{"formula": "the reaction CoH(tmeda)Cl* → Co(tmeda)Cl* + H* on Al/Co-terminated CoAl(110)", "case": "tmeda: tetramethylethylenediamine", "xc": "harmonic transition-state theory on RPBE//rev-vdW-DF2", "remark": "the program warned about an electronic state", "log10 of the forward rate constant in s⁻¹ (200 °C)": 9.7, "log10 of the forward rate constant in s⁻¹ (300 °C)": 10.3, "log10 of the forward rate constant in s⁻¹ (400 °C)": 10.7}
{"formula": "reaction Al(Me-amd)(C2H5)* → Al(C2H5)* + Me-amd* on Al-terminated RuAl(100)", "case": "Me-amd: N,N'-dimethylacetamidinate", "xc": "harmonic transition-state theory on optB88-vdW//rev-vdW-DF2", "remark": "the same calculation in rev-vdW-DF2 missed its lab check on barriers", "log10 of the forward rate constant in s⁻¹ (200 °C)": 5.7, "log10 of the forward rate constant in s⁻¹ (300 °C)": 7.3, "log10 of the forward rate constant in s⁻¹ (400 °C)": 8.3, "log10 of the backward rate constant in s⁻¹ (300 °C, per site at unit coverages)": 10.2}
{"formula": "SiHN(CH3)2(ads) → N(CH3)2(ads) + SiH(ads) on ZrSi2(021) (Si termination, axis order c < a < b)", "xc": "harmonic transition-state theory on r2SCAN+rVV10//rev-vdW-DF2", "remark": "the same calculation in rev-vdW-DF2 missed its lab check on barriers", "log10 of the forward rate constant in s⁻¹ (200 °C)": 7.8, "log10 of the forward rate constant in s⁻¹ (300 °C)": 8.5, "log10 of the forward rate constant in s⁻¹ (400 °C)": 9.1, "log10 of the backward rate constant in s⁻¹ (300 °C, per site at unit coverages)": 1.8}
{"formula": "splitting of an adsorbed H2 molecule into 2 H adatoms on Cl-precovered Rh(111), Cl coverage 7.0 nm⁻²", "case": "A = 1.01 nm²", "xc": "harmonic transition-state theory on r2SCAN+rVV10//rev-vdW-DF2", "remark": "the same calculation in rev-vdW-DF2 missed its lab check on clean surfaces' barriers; the slab's lower magnetic state isn't used", "log10 of the forward rate constant in s⁻¹ (200 °C)": 10.3, "log10 of the forward rate constant in s⁻¹ (300 °C)": 10.2, "log10 of the forward rate constant in s⁻¹ (400 °C)": 10.2, "log10 of the backward rate constant in s⁻¹ (300 °C, per site at unit coverages)": 7.8, "log10 of the reaction probability per collision from the gas (300 °C, if the layer doesn't block it)": -1.8}
{"formula": "the reaction Al(N(CH3)2)* + H* → Al* + HN(CH3)2* on Al-terminated Al3Ta(110)", "xc": "harmonic transition-state theory on r2SCAN+rVV10//rev-vdW-DF2", "remark": "the same calculation in rev-vdW-DF2 missed its lab check on barriers; a lower minimum lies just before the saddle", "log10 of the forward rate constant in s⁻¹ (200 °C, per site at unit coverages)": 2.9, "log10 of the forward rate constant in s⁻¹ (300 °C, per site at unit coverages)": 4.9, "log10 of the forward rate constant in s⁻¹ (400 °C, per site at unit coverages)": 6.3}
{"formula": "reaction SiBr* + H* → HBr* + Si* on Si-terminated hexagonal MoSi2(10-11)", "xc": "harmonic transition-state theory on RPBE//rev-vdW-DF2", "log10 of the forward rate constant in s⁻¹ (200 °C, per site at unit coverages)": -4.7, "log10 of the forward rate constant in s⁻¹ (300 °C, per site at unit coverages)": -1.6, "log10 of the forward rate constant in s⁻¹ (400 °C, per site at unit coverages)": 0.6, "log10 of the backward rate constant in s⁻¹ (300 °C, per site at unit coverages)": 8.1}
{"formula": "cyclo[C(CH2CH3)CH2CH2CH2CH]* → cyclo[C(CH2CH3)CH2CH2CHCH]* + H* on Ni(111)", "xc": "harmonic transition-state theory on rev-vdW-DF2", "remark": "this method missed its lab check on barriers", "log10 of the forward rate constant in s⁻¹ (200 °C)": 10.9, "log10 of the forward rate constant in s⁻¹ (300 °C)": 11.3, "log10 of the forward rate constant in s⁻¹ (400 °C)": 11.6, "log10 of the backward rate constant in s⁻¹ (300 °C, per site at unit coverages)": 7.7, "log10 of the reaction probability per collision from the gas (300 °C)": 0.0}
{"formula": "CH3CH2CH2C(a) → CH3CH2CHC(a) + H(a) step on the C49-TiSi2(021) slab terminated by Si (bulk cell with a < c < b)", "xc": "harmonic transition-state theory on rev-vdW-DF2", "remark": "this method missed its lab check on barriers", "log10 of the forward rate constant in s⁻¹ (200 °C)": 3.3, "log10 of the forward rate constant in s⁻¹ (300 °C)": 4.9, "log10 of the forward rate constant in s⁻¹ (400 °C)": 6.0, "log10 of the backward rate constant in s⁻¹ (300 °C, per site at unit coverages)": 6.5}
{"formula": "the reaction CCC* → C2* + C* on Al/Ni-terminated NiAl(110)", "xc": "harmonic transition-state theory on optB88-vdW//rev-vdW-DF2", "remark": "the same calculation in rev-vdW-DF2 missed its lab check on barriers", "log10 of the forward rate constant in s⁻¹ (200 °C)": 0.3, "log10 of the forward rate constant in s⁻¹ (300 °C)": 2.5, "log10 of the forward rate constant in s⁻¹ (400 °C)": 4.1, "log10 of the backward rate constant in s⁻¹ (300 °C, per site at unit coverages)": -1.2}
{"formula": "surface reaction NH3(ads) + I(ads) → NH2(ads) + HI(ads) on Si-terminated IrSi(011) (lattice parameters b < a < c)", "xc": "harmonic transition-state theory on r2SCAN+rVV10//rev-vdW-DF2", "remark": "the same calculation in rev-vdW-DF2 missed its lab check on barriers", "log10 of the forward rate constant in s⁻¹ (200 °C, per site at unit coverages)": -3.2, "log10 of the forward rate constant in s⁻¹ (300 °C, per site at unit coverages)": -0.3, "log10 of the forward rate constant in s⁻¹ (400 °C, per site at unit coverages)": 1.8, "log10 of the backward rate constant in s⁻¹ (300 °C, per site at unit coverages)": 10.9}
{"formula": "the reaction Ni(cyclo[CCHCHCHCH])(CH2CHCH2)* → Ni(CH2CHCH2)* + cyclo[CCHCHCHCH]* on Ni-terminated δ-Ni2Si(100) (axes b < a < c)", "xc": "harmonic transition-state theory on RPBE//rev-vdW-DF2", "log10 of the forward rate constant in s⁻¹ (200 °C)": 7.9, "log10 of the forward rate constant in s⁻¹ (300 °C)": 8.8, "log10 of the forward rate constant in s⁻¹ (400 °C)": 9.4, "log10 of the backward rate constant in s⁻¹ (300 °C, per site at unit coverages)": 11.8}
{"formula": "CH3N(CH)CH2* → CH3N(CH)CH* + H* on Al/Ir-terminated IrAl(110)", "xc": "harmonic transition-state theory on rev-vdW-DF2", "remark": "this method missed its lab check on barriers", "log10 of the forward rate constant in s⁻¹ (200 °C)": 4.5, "log10 of the forward rate constant in s⁻¹ (300 °C)": 5.9, "log10 of the forward rate constant in s⁻¹ (400 °C)": 6.9, "log10 of the backward rate constant in s⁻¹ (300 °C, per site at unit coverages)": 2.0}
{"formula": "SiHCl* → SiH* + Cl* on Si-terminated HfSi(210) (b < c < a)", "xc": "harmonic transition-state theory on r2SCAN+rVV10//rev-vdW-DF2", "remark": "the same calculation in rev-vdW-DF2 missed its lab check on barriers", "log10 of the forward rate constant in s⁻¹ (200 °C)": 11.3, "log10 of the forward rate constant in s⁻¹ (300 °C)": 11.5, "log10 of the forward rate constant in s⁻¹ (400 °C)": 11.7, "log10 of the backward rate constant in s⁻¹ (300 °C, per site at unit coverages)": 10.2}
{"formula": "reaction NiCp(NO)* → Ni(NO)* + (Cp)* on Ni/Si-terminated NiSi(111)", "xc": "harmonic transition-state theory on rev-vdW-DF2", "remark": "this method missed its lab check on barriers; DFT didn't follow the whole path", "log10 of the forward rate constant in s⁻¹ (200 °C)": 0.8, "log10 of the forward rate constant in s⁻¹ (300 °C)": 2.9, "log10 of the forward rate constant in s⁻¹ (400 °C)": 4.3, "log10 of the backward rate constant in s⁻¹ (300 °C, per site at unit coverages)": -1.8, "log10 of the reaction probability per collision from the gas (300 °C)": 0.0}
{"formula": "reaction RuO(PhEt)* → Ru(PhEt)* + O* on Ru(0001)", "case": "PhEt: ethylbenzene", "xc": "harmonic transition-state theory on r2SCAN+rVV10//rev-vdW-DF2", "remark": "the same calculation in rev-vdW-DF2 missed its lab check on barriers", "log10 of the forward rate constant in s⁻¹ (200 °C)": 11.3, "log10 of the forward rate constant in s⁻¹ (300 °C)": 11.6, "log10 of the forward rate constant in s⁻¹ (400 °C)": 11.8, "log10 of the backward rate constant in s⁻¹ (300 °C, per site at unit coverages)": 5.7}
{"formula": "Hf(NH2)Cl4* → Hf(NH)Cl4* + H* on Hf/N-terminated HfN(100)", "xc": "harmonic transition-state theory on r2SCAN+rVV10//rev-vdW-DF2", "remark": "the same calculation in rev-vdW-DF2 missed its lab check on barriers; the program warned about an electronic state", "log10 of the forward rate constant in s⁻¹ (200 °C)": -0.6, "log10 of the forward rate constant in s⁻¹ (300 °C)": 1.7, "log10 of the forward rate constant in s⁻¹ (400 °C)": 3.4, "log10 of the backward rate constant in s⁻¹ (300 °C, per site at unit coverages)": -3.8}
{"formula": "reaction C2H6* → 2 CH3* on N-terminated ε-TaN(10-11)", "xc": "harmonic transition-state theory on RPBE//rev-vdW-DF2", "log10 of the forward rate constant in s⁻¹ (200 °C)": -8.0, "log10 of the forward rate constant in s⁻¹ (300 °C)": -4.4, "log10 of the forward rate constant in s⁻¹ (400 °C)": -1.9, "log10 of the backward rate constant in s⁻¹ (300 °C, per site at unit coverages)": -12.4, "log10 of the reaction probability per collision from the gas (300 °C)": -19.9}
{"formula": "dissociation of adsorbed CH3CH(CH3)O into adsorbed CH3C(CH3)O and H on Cu(111)", "xc": "harmonic transition-state theory on r2SCAN+rVV10//rev-vdW-DF2", "remark": "the same calculation in rev-vdW-DF2 missed its lab check on barriers", "log10 of the forward rate constant in s⁻¹ (200 °C)": 2.7, "log10 of the forward rate constant in s⁻¹ (300 °C)": 4.6, "log10 of the forward rate constant in s⁻¹ (400 °C)": 6.0, "log10 of the backward rate constant in s⁻¹ (300 °C, per site at unit coverages)": 7.4}
{"formula": "surface decomposition of SiBrCl* to SiCl* + Br* on the Si termination of TaSi2(10-12)", "xc": "harmonic transition-state theory on r2SCAN+rVV10//rev-vdW-DF2", "remark": "the same calculation in rev-vdW-DF2 missed its lab check on barriers", "log10 of the forward rate constant in s⁻¹ (200 °C)": 10.8, "log10 of the forward rate constant in s⁻¹ (300 °C)": 11.1, "log10 of the forward rate constant in s⁻¹ (400 °C)": 11.3, "log10 of the backward rate constant in s⁻¹ (300 °C, per site at unit coverages)": 3.3}
{"formula": "the reaction MoCp(CO)* → Mo(CO)* + (Cp)* on Mo(321)", "xc": "harmonic transition-state theory on RPBE//rev-vdW-DF2", "remark": "the barrier may be far too high, as the path may not begin at the reactant's lowest pose; DFT didn't follow the whole path", "log10 of the forward rate constant in s⁻¹ (200 °C)": 1.6, "log10 of the forward rate constant in s⁻¹ (300 °C)": 3.6, "log10 of the forward rate constant in s⁻¹ (400 °C)": 5.0, "log10 of the backward rate constant in s⁻¹ (300 °C, per site at unit coverages)": 5.0}
{"formula": "CH3CH2CH2* → CH3CHCH2* + H* on Al/Sc-terminated Al3Sc(111)", "xc": "harmonic transition-state theory on rev-vdW-DF2", "remark": "this method missed its lab check on barriers", "log10 of the forward rate constant in s⁻¹ (200 °C)": 7.0, "log10 of the forward rate constant in s⁻¹ (300 °C)": 8.2, "log10 of the forward rate constant in s⁻¹ (400 °C)": 9.0, "log10 of the backward rate constant in s⁻¹ (300 °C, per site at unit coverages)": 8.0}
{"formula": "SiCl3CH3* -> SiCl2CH3* + Cl* on RhSi(011) with the MnP structure, Si-terminated, in the b < a < c setting", "xc": "harmonic transition-state theory on r2SCAN+rVV10//rev-vdW-DF2", "remark": "the same calculation in rev-vdW-DF2 missed its lab check on barriers", "log10 of the forward rate constant in s⁻¹ (200 °C)": 0.0, "log10 of the forward rate constant in s⁻¹ (300 °C)": 2.2, "log10 of the forward rate constant in s⁻¹ (400 °C)": 3.7, "log10 of the backward rate constant in s⁻¹ (300 °C, per site at unit coverages)": -7.8, "log10 of the reaction probability per collision from the gas (300 °C)": -9.6}
{"formula": "reaction Si2H6* → 2 SiH3* on Si-terminated CoSi2(111) precovered with 3.6 CO per nm²", "case": "A = 1.12 nm²", "xc": "harmonic transition-state theory on r2SCAN+rVV10//rev-vdW-DF2", "remark": "the same calculation in rev-vdW-DF2 missed its lab check on clean surfaces' barriers", "log10 of the forward rate constant in s⁻¹ (200 °C)": -1.3, "log10 of the forward rate constant in s⁻¹ (300 °C)": 0.9, "log10 of the forward rate constant in s⁻¹ (400 °C)": 2.5, "log10 of the backward rate constant in s⁻¹ (300 °C, per site at unit coverages)": -7.9, "log10 of the reaction probability per collision from the gas (300 °C, if the layer doesn't block it)": -11.2}
{"formula": "reaction CH3OH* + Cl* → CH3O* + HCl* on Ir(111) precovered with 7.8 Cl per nm²", "case": "A = 1.03 nm²", "xc": "harmonic transition-state theory on RPBE//rev-vdW-DF2", "remark": "the layer rearranges into a higher form than its reference, and a lower one may exist; the barrier may be too high, as the path starts above the reactants' lowest state; the search may have missed a lower arrangement of the layer", "log10 of the forward rate constant in s⁻¹ (200 °C, per site at unit coverages)": 3.5, "log10 of the forward rate constant in s⁻¹ (300 °C, per site at unit coverages)": 5.2, "log10 of the forward rate constant in s⁻¹ (400 °C, per site at unit coverages)": 6.4, "log10 of the backward rate constant in s⁻¹ (300 °C, per site at unit coverages)": 6.9}